Simulation summary

gas-phase dissociative ionization e⁻ + acnac → CH3NCCHC(O)CH3⁺ + CH3 + 2 e⁻, parent molecule: the neutral radical of the 4-methylamino-3-penten-2-onato ligand by CCSD(T)//ωB97X-D3(BJ) (remark: not checked against measurements) -> 0 K thermochemical limit for the reaction 9.68 eV
dissociative ionization of gaseous BH3(PH3) by electron impact to give BH3 + PH3⁺ + 2 e⁻ by PBE0-D3(BJ)//ωB97X-D3(BJ) (remark: not checked against measurements) -> 0 K thermochemical limit for the reaction 10.87 eV
the gas-phase ion-pair formation e⁻ + BHCl2 → BHCl⁺ + Cl⁻ + e⁻ by r2SCAN-D4//ωB97X-D3(BJ) (remark: not checked against measurements) -> 0 K thermochemical limit for the reaction 9.30 eV
the gas-phase ion-pair formation e⁻ + MoCl(OEt) → MoCl⁻ + OEt⁺ (rearranged) + e⁻ by CCSD(T)//ωB97X-D3(BJ) (remark: not checked against measurements; a ground state's spin is unsure) -> 0 K thermochemical limit for the reaction 8.77 eV
gas-phase dissociative ionization e⁻ + BF3(SMe2) → BF3 + Me2S⁺ + 2 e⁻ by ωB97M-V//ωB97X-D3(BJ) (remark: not checked against measurements) -> 0 K thermochemical limit for the reaction 8.98 eV
gas-phase dissociative electron attachment e⁻ + Mo(CO)(PMe3) → Mo(CO)⁻ + PMe3 by ωB97M-V//ωB97X-D3(BJ) (remark: not checked against measurements; a ground state's spin is unsure; spin-contaminated) -> 0 K thermochemical limit for the reaction 0.64 eV
the gas-phase dissociative electron attachment e⁻ + APTES → CH3CH2OSi(CH2CH2CH2)(OCH2CH3)2⁻ (rearranged) + NH2, parent molecule: (3-aminopropyl)triethoxysilane by ωB97M-V//ωB97X-D3(BJ) (remark: not checked against measurements) -> 0 K thermochemical limit for the reaction 2.35 eV
gas-phase ion-pair formation e⁻ + iPrNH2 → NHiPr⁺ (rearranged) + H⁻ + e⁻, parent molecule: isopropylamine by CCSD(T)//ωB97X-D3(BJ) (remark: not checked against measurements) -> 0 K thermochemical limit for the reaction 8.42 eV